{"formula": "orthorhombic Ca2Ge", "case": "As_{Ge}", "xc": "HSE06", "(+1/0) defect level above the top of the valence band [eV]": 0.74, "(+1/0) defect level below the bottom of the conduction band [eV]": 0.00}
{"formula": "intermetallic Fe3Pd4", "sg": "C2/m, monoclinic", "case": "(31-1) surface, Fe3Pd4-terminated, with Fe3Pd4 beneath", "xc": "r²SCAN", "mean tensile surface stress (τ_11 + τ_22)/2 [N/m]": 1.8}
{"formula": "Bi4Ge3O12", "sg": "I-43d, cubic", "xc": "r²SCAN", "minimum Ge–O interatomic distance [Å]": 1.75, "minimum Bi–O interatomic distance [Å]": 2.18}
{"formula": "copper tin sulfide (Cu2SnS3)", "sg": "Cc, monoclinic", "case": "(001) surface, terminated by 2 S, with S beneath", "xc": "r²SCAN", "work function φ [eV]": 6.07}
{"formula": "B0.967In0.033P", "sg": "P63mc", "case": "random alloy", "xc": "r²SCAN", "mixing energy per atom (ΔE_mix) [meV atom⁻¹]": 63.2, "regular-solution coefficient of the mixing energy [eV per shared site]": 3.924, "crystallographic density D_x [g/cm^3]": 3.12, "deviation from Vegard's law, (V − V_Vegard)/V_Vegard [%]": 0.1}
{"formula": "Ag2BeGeSe4", "sg": "I-4", "case": "Ag vacancy, site 2a at 0 0 0, in the growth that favours it most", "xc": "r2SCAN with HSE06 band edges", "formation energy ΔE_f with the Fermi level at the center of the bandgap [eV]": 0.06}
{"formula": "Ti2BaAs2O", "sg": "P4/mmm, tetragonal", "xc": "r²SCAN", "net spin moment [μ_B/atom]": 0.00}
{"formula": "BaSi6ON8", "sg": "Imm2, orthorhombic", "case": "Va_{O}", "xc": "r2SCAN with HSE06 band edges", "remark": "further charges may be stable", "(0/-1) defect level above the top of the valence band [eV]": 4.68, "(0/-1) defect level below the bottom of the conduction band [eV]": 0.94, "(-1/-2) defect level above the top of the valence band [eV]": 4.92, "(-1/-2) defect level below the bottom of the conduction band [eV]": 0.71}
{"formula": "BaYAgSe3", "sg": "Cmcm", "case": "(011) surface, ending in Ag over Se", "xc": "r2SCAN+rVV10", "surface energy σ [J m⁻²]": 0.62}
{"formula": "intermetallic Nb2RhAl3", "sg": "P6_3/mmc, hexagonal", "case": "(0001) surface, terminated by half a layer of Al, with Nb beneath", "xc": "r²SCAN", "work function φ [eV]": 4.39}
{"formula": "Sc3AsTe3", "sg": "P6_3/m, hexagonal", "case": "(11-20) surface, terminated by half a layer of As, with Sc beneath", "xc": "r2SCAN+rVV10", "outward shift δz of outer As atoms with respect to mid-slab [Å]": -0.09}
{"formula": "gallium aluminum antimonide (Ga4AlSb5)", "sg": "R3m, rhombohedral", "case": "Si_{Ga}, Wyckoff position 3a (0, 0, 0.6)", "xc": "r2SCAN+rVV10 with HSE06 band edges", "(+1/0) defect level above the top of the valence band [eV]": 0.96, "(+1/0) defect level below the bottom of the conduction band [eV]": 0.00}